formula & space group & case & functional & remark & result \\
\hline
interstitial H atom in the vicinity of the a-Al$_2$O$_3$/a-Si$_3$N$_4$ interface & - & 4.0 Å from interface 2 in a-Si$_3$N$_4$, bonded to 1 N for q = +1 and to 1 N for q = -1 & HSE06 & one site in one model; shallow levels aren't counted; the H stays a proton, with its electrons on the stack's own atoms & stable charge state at the VBM of amorphous Si$_3$N$_4$ 1 e; equilibrium defect charge in the n-type limit, E$_F$ = E$_C$ of amorphous Si$_3$N$_4$ -1 e \\
NH$_2$* dissociation to NH* + H* on the Ti$_5$Si$_3$(0001) surface exposing both Si and Ti & - & - & RPBE//rev-vdW-DF2 & not checked against measurements; the program warned about an electronic state & reaction energy relative to isolated adsorbed species, without coadsorbate interactions -1.63 eV \\
orthorhombic (Pca2_1) Hf$_{0.5}$Zr$_{0.5}$O$_2$(001) ferroelectric capacitor with O-terminated RuO$_2$(100) electrodes at zero bias & - & 8 cation planes thick, ordered alloy, rutile RuO2 strained to fit the film, abrupt single-domain model, polarization counted from cubic fluorite, with 1/2 O added for each outermost cation at its top interface, polarized away from the top interface & TASK on r2SCAN+rVV10 geometries & not checked against measurements; sensitive to spin; the film became distorted at an interface; sensitive to spin in the reference capacitor; the reference film became distorted at an interface & Φ$_n$(top interface) − Φ$_n$(stoichiometric top interface) 0.43 eV \\
TiN(100) with one Ti at 0.2 Å depth replaced by Ru & - & - & BEEF-vdW on rescaled rev-vdW-DF2 geometries & the same calculation in rev-vdW-DF2 missed its lab check on pure metals & Ru_Ti defect formation energy with chemical potentials from solid Ru and solid Ti 4.49 eV; E$_{seg}$ (vs. equivalent site 4.2 Å deep, negative when this site is preferred) -0.62 eV \\
WCl$_5$ adsorbed on Si(111)-(1×1)-Cl with monolayer Cl termination of the top Si atoms & - & undissociated, 0.87 molecules/nm² & r2SCAN+rVV10 & not checked against measurements & E$_{ad}$ (negative values indicate attraction to the surface) -0.37 eV \\
amorphous oxide of Ga and Zn in the atomic ratio 5:1 & - & Ga atom (bonded to 4 O and 1 H; to 4 O without the defect; 2.05 Å from the defect) at interstitial H (charge -1; as H on metal; nearest metals Ga at 1.6 Å, Ga at 2.1 Å, Ga at 2.5 Å, Ga at 3.0 Å and Ga at 3.7 Å) & HSE06 on r2SCAN geometries & such values missed their lab check; a learned potential made the glass; usually not the lowest form at this charge; includes a lasting rearrangement of the glass; the sign means little, as η is near 1 & ⁷¹Ga QCC (C_Q) 13.9 MHz \\
bare GaN(10-10) & - & surface Ga atom (bonded to 3 N, and to Cl of the adsorbate; 0.1 Å below the adsorbate-free surface's top heavy atom) beside reacted AlMe2Cl (split into CH3AlCl (on Ga and N) and CH3 (on Ga)), coverage 1.01 per nm² & r2SCAN+rVV10 & other products may be lower & d$_{min}$(Ga–N) 1.83 Å; max. Ga-N bond distance 1.94 Å; length of the Ga-Cl bond to the adsorbed species 2.47 Å \\
thermal MoO$_2$Cl$_2$/SiH$_4$/H$_2$ ALD of MoSi$_2$ on tetragonal MoSi$_2$(110) with Mo/Si termination & - & doses: 10 Pa for 2 s then 100 Pa for 10 s then 100 Pa for 10 s, with 5 s purges & a mean-field microkinetic model on r2SCAN+rVV10//rev-vdW-DF2 (worse than guessing on published processes) & this model missed its lab check; no growth of MoSi2, with solid SiO2 favoured; that may be false, as this functional puts deposition too far uphill & net number of Mo atoms deposited per unit area per cycle at 100 °C 0.00 atoms/nm²; net number of Si atoms deposited per unit area per cycle at 100 °C 0.00 atoms/nm² \\
amorphous oxide of In and Ga in the atomic ratio 1:1 & - & In atom (bonded to 6 O; 3.88 Å from the defect) at interstitial H (charge -1; as H on metal; nearest metals Ga at 1.5 Å, In at 2.0 Å, In at 2.8 Å, Ga at 3.1 Å and In at 3.5 Å) & LAK on r2SCAN geometries & such values missed their lab check, which had only other elements; a learned potential made the glass; usually not the lowest form at this charge & quadrupole coupling constant C_Q of ¹¹⁵In 304 MHz \\
clean AlSb(110) & - & reaction Sb(CH3)3(g) → Sb(CH3)2* + CH3* (dissociative adsorption; Sb(CH3)2 goes to the Sb atom and CH3 to the Al atom) at two bonded surface atoms (bare Al and bare Sb), 1.61 nm² cell & r2SCAN+rVV10 & - & TS distance between the two Sb atoms that become bonded 3.42 Å; d(C–Al) at the TS (bond formed) 2.04 Å; d(Sb–C) at the TS (bond cleaved) 2.96 Å; minimum possible magnitude of the imaginary frequency at the saddle point 127 cm⁻¹ \\
HfO$_2$/SiO$_2$/Si(110) & - & interstitial H (charge -1; 0.3 Å into the amorphous HfO2 from the SiO2/HfO2 interface nearest the channel's lower face; nearest its centre are H at 0.0 Å, Hf at 1.8 Å and O at 2.3 Å) in a stack & PBEsol on HSE06 geometries & atoms' shifts narrowly missed their lab check; one small model of the interface & defect-induced O 1s core-level binding-energy shift without final-state effects, for an individual atom 2.9 Å from the defect centre -0.26 eV; defect-induced O 1s core-level binding-energy shift without final-state effects, for an individual atom 3.0 Å from the defect centre -0.20 eV; defect-induced O 1s core-level binding-energy shift without final-state effects, for an individual atom 3.1 Å from the defect centre -0.27 eV; defect-induced O 1s core-level binding-energy shift without final-state effects, for an individual atom 3.2 Å from the defect centre -0.27 eV; defect-induced Hf 4f core-level binding-energy shift without final-state effects, for an individual atom 3.3 Å from the defect centre -0.22 eV; defect-induced Si 2p core-level binding-energy shift without final-state effects, for an individual atom 3.3 Å from the defect centre -0.40 eV \\
theta-Al2O3 & C2/m & N on O's site next to a vacancy of Al, charge +1, spin 1/2, on the Al site with 4 O at a mean 1.77 Å and the O site with 3 Al at a mean 1.83 Å, about C1 symmetry, nucleus: Al with 6 O at 1.83 to 2.07 Å, 3.12 Å from the atom with the most spin & DD-PBE0 on HSE06 geometries & the isotropic part lacks core polarization & isotropic hyperfine parameter a for ²⁷Al 14.4 MHz; ²⁷Al anisotropic hyperfine constant b (A∥ = a + 2b) 2.37 MHz \\
hafnon (HfSiO$_4$) & - & boron-silicon pair (B$_\text{Si}$–Si$_\text{Hf}$), ground-state structure at each charge state q & r2SCAN & the supercell may bias an open shell's anisotropy; not checked against measurements & P$_{min}$ (q = -2, E$_F$ at VBM), lowest principal value of the elastic dipole tensor P$_{ij}$ (P > 0 for expansion) -8.7 eV; intermediate principal component of the defect elastic dipole in charge state -2, Fermi energy at the valence-band maximum, positive for a defect that expands the host -3.0 eV; maximum eigenvalue of the elastic dipole tensor P$_{ij}$ for q = -2 and E$_F$ = E$_{VBM}$ (positive = expansive) -0.1 eV \\
ZnInGaO$_4$ & R3m, No. 160 & indium-site barium, ordered structure, charge state -1, phonon-carrier scattering neglected, defect concentration 1×10²⁰ cm⁻³, directionally averaged & HSE06 (partly with r2SCAN force constants) + T-matrix and Boltzmann transport & the same calculation in r2SCAN missed its lab check on dopants that give free carriers; the defect's scattering is probably a little low; the real, disordered material conducts heat much less well; probably a little high, from the phonon mesh & loss of lattice thermal conductivity (LTC) at room temperature 20 %; defect contribution to the thermal resistivity at room temperature 9.9 m K/kW \\
amorphous In-Ga-Zn-O (In:Ga:Zn = 2:1:2) & - & In atom (bonded to 5 O at 2.11 to 2.20 Å), defect-free, melt-quenched sample 5 & LAK on r2SCAN geometries & such values missed their lab check, which had only other elements; a learned potential made the glass; the sign means little, as η is near 1 & quadrupole coupling constant C_Q of ¹¹⁵In 193 MHz \\
monoclinic HfO$_2$ & - & silicon-tin pair (Si$_\text{Hf}$–Sn$_\text{Hf}$), ground-state structure at each charge state q & HSE06 & not checked against measurements & charge-state -2 relaxation volume, Fermi level pinned to the valence band edge 13.2 Å^3; relaxation volume for q = -2, E$_F$ at the CBM 13.1 Å^3; rate of change of the formation energy with equibiaxial tensile strain in (001), charge -2, Fermi level at the top of the valence band -219 meV/%; strain coefficient of the formation energy for uniaxial stress along [100], tension positive, charge state q = -2, E$_F$ = VBM -221 meV/% \\
Pca2₁ HfO$_2$ with 12.5% Ho on cation sites, compensated by vacancies on 3.12% of O sites & - & stress-free, single Hf$_{28}$Ho$_4$O$_{62}$ special quasirandom structure, collective polarization reversal through the nonpolar tetragonal intermediate & r2SCAN+rVV10 & this method missed its lab check; real films switch at far lower fields & E$_c$,int from the path's maximum slope, forward direction 9.8 MV/cm; E$_c$,int from the path's maximum slope, backward direction 2.9 MV/cm \\
aqueous conversion of [Ba(NH3)(H2O)8]²⁺ (capped square antiprismatic, singlet) to [Ba(NH3)(H2O)6]²⁺ (capped trigonal prismatic, singlet) & - & balanced with H2O(l) & ωB97M-V/SMD//B3LYP-D4 with no outer waters & not checked against measurements & standard Gibbs energy change at 25 °C 2.4 kJ mol⁻¹ \\
hydroxylated monoclinic ZrO$_2$(001) (bridging OH density 7.5 nm⁻²) & - & band of the O-H stretch of OH bonded to two Zr (one mode per cell) at the reacting site after the step O-H* + MoO2Cl2 → O-MoO2Cl* + HCl, cell area 1.1 nm² & r2SCAN+rVV10 & not checked against measurements; the product may have lower forms & infrared band strength per cell for out-of-plane polarisation 30 km/mol \\
reaction Pt(MeCp)(CH3)3(g) + 26 O3(g) → Pt(s) + 9 CO2(g) + 26 O2(g) + 8 H2O(g) & - & - & r2SCAN+rVV10//rev-vdW-DF2 & this method missed its lab check, putting depositions too far uphill & electronic reaction energy ΔE$_r$ -101.38 eV; Gibbs reaction energy at 200 °C, all gases at 1 bar each -111.70 eV; Gibbs reaction energy at 300 °C, all gases at 1 bar each -113.95 eV; Gibbs reaction energy at 400 °C, all gases at 1 bar each -116.15 eV \\
shorted metal-ferroelectric-metal structure of Pca2_1 HfO$_2$(001) with W(110) as top and bottom electrodes & - & 8 cation planes thick, electrodes of bcc tungsten strained to match the film, sharp single-domain model, polarization counted from cubic fluorite, 1/2 O removed and 1/2 N added for every outermost cation at the top interface, polarized toward the top interface & LDA on r2SCAN+rVV10 geometries & not checked against measurements & through-thickness electric field in the film (positive along P, negative against it) -1.6 MV/cm \\
MgZn$_3$Se$_4$ & P$\bar{4}$3m, No. 215 & zinc-site iridium, atomically ordered alloy & r2SCAN with HSE06 band edges & - & ZPL of the conduction-band-to-defect transition (initial charge state +1) 1.72 eV; E$_{rel}$ (e⁻ capture at q = +1) 0.36 eV; mean phonon energy E$_{ph}$ for capture of an electron by the +1 charge state 23 meV; Huang–Rhys factor S (lower bound, electron capture, q = +1) 15.9; classical barrier for electron capture by multiphonon emission at a center of charge +1 1.29 eV; PL band width W(300 K) for electron capture by the +1 state 0.33 eV \\
the reaction Rh(CH2CHCH2)3* → Rh(CH2CHCH2)2(CH2CHCH)* + H* on Rh(211) precovered with 2.2 CH2CHCH2 per nm² & - & 1.78 nm² cell & RPBE//rev-vdW-DF2 & the reactant is unbound in this method, so this means little & energy barrier for the surface reaction from the adsorbed initial state 0.17 eV \\
the aqueous cleavage of the Si-O bond of Si(OSi(OH)3)F2-OSi(OH)3 (a cluster model of SiO2) by HF2⁻ & - & 3 further explicit waters, etchant at 1 mol/L, associative path & B3LYP-D4/C-PCM & this method missed its lab check & Gibbs energy change at 25 °C on going from the structure at the foot of the ωB97M-V barrier to the one at its top 27.7 kJ mol⁻¹ \\
reaction Ru(CH3)Cp(CO)2* → Ru(cyclo[CCHCHCHCH])(CH3)(CO)2* + H* on Ru(0001) precovered with 7.5 NH per nm² & - & surface cell area 1.59 nm² & rev-vdW-DF2 & this method missed its lab check on clean surfaces' barriers; the layer has a lower arrangement that the search missed & energy barrier for the surface reaction from the adsorbed initial state 0.34 eV; E$_{TS}$ relative to the gas-phase reactant -1.84 eV; transition-state energy relative to that on the clean surface, both referenced to the gas phase 0.80 eV \\
aqueous reaction of HF$_2$⁻ and NH$_4$⁺ with Si(OH)F$_2$-NHSiH$_3$ (a model cluster for Si3N4) that breaks the Si–N bond & - & associative mechanism, 3 additional explicit waters, preformed etchant complex at 1 mol/L & ωB97M-V/C-PCM//B3LYP-D4 & this method missed its lab check; the change with temperature is unreliable; ωB97M-V's Si-N barriers are far below those from measured etch rates & common logarithm of the transition-state theory (TST) rate per bond per second with 1 molar pre-associated etchant at 80 °C 6.8 \\
amorphous In-Ga-Zn oxide (In:Ga:Zn = 2:1:1) & - & In atom (bonded to 6 O; 3.85 Å from the defect) (the higher in coupling of 2 such) at an O vacancy holding two H (charge 0; as two H on metals; the missing O was bonded to 3 In; nearest metals In at 1.9 Å, In at 2.1 Å, In at 2.3 Å, In at 3.1 Å and Ga at 3.4 Å) & HSE06 on r2SCAN geometries & such values missed their lab check, which had only other elements; a learned potential made the glass & quadrupole coupling constant C_Q of ¹¹⁵In 269 MHz \\
bare θ-TaN(0001), ending in Ta & - & C atom (in CH2; bonded to 2 H, and to 3 Ta of the surface) of reacted SiMe3(NMe2) (split into C4H12NSi (on Ta), CH2 (on Ta) and H (on Ta)), adsorbate coverage of 1.12 per nm² & PBEsol ΔSCF on r2SCAN+rVV10 geometries & not checked against measurements; the surface is metastable, as it has a lower form; other products may be lower & core-level C 1s binding-energy shift (relative to C bonded to 3 H and Si in gaseous SiMe3(NMe2), after adding the adsorbate-free surface's work function) -1.08 eV \\
hydroxylated wurtzite ZnO(0001) with a bridging OH density of 5.6 × 10¹⁴ cm⁻² & - & surface O atom (bonded to H and Zn, and to Cl of the adsorbate; 0.6 Å above the adsorbate-free surface's top heavy atom) beside intact adsorbed Cl2, adsorbate coverage of 0.92 per nm² & r2SCAN ΔSCF on r2SCAN+rVV10 geometries & its lab check passed, but had no case like this; the slab has an unscreened polarization field; partly dissociated, with a bond stretched by over 18%; at best metastable, as a reacted form is lower; a bond of the surface opens; less sure, as electrons probably drifted into a level that the hole pulls down & screening component of the substrate-referenced oxygen 1s binding-energy shift 0.23 eV \\
diamond-cubic Ge & Fd-3m & Sb on Ge's site next to a vacancy of Ge, at the measured lattice, charge -2, spin 1/2, about Cs symmetry, nucleus: Sb with 3 Ge at 2.64 to 2.65 Å, part of the defect, 3.37 Å from the atom with the most spin & HSE06 & probably depends on the cell's size; the isotropic part lacks core polarization & smallest-magnitude principal value of the ¹²¹Sb hyperfine tensor -33.6 MHz; intermediate-magnitude principal value of the ¹²¹Sb hyperfine tensor -35.7 MHz; antimony-121 hyperfine interaction principal value of greatest magnitude -37.2 MHz \\
Ge$_4$SeS$_3$ & P$\bar{1}$, No. 2 & germanium-site silicon, atomically ordered alloy, substitution at the 2i Wyckoff site, 3 neighbouring S atoms, average site–S distance 2.44 Å & HSE06 & - & lowest stable defect charge state 0.00 e \\
MgO (bulk) & Fm-3m & etch reaction MgO(s) + 2 iPrOH(g) → Mg(OiPr)2(g) + H2O(g) & ωB97M-V//r2SCAN+rVV10 & only r2SCAN+rVV10 has a lab check's verdict & total reaction energy per atom removed 3.20 eV \\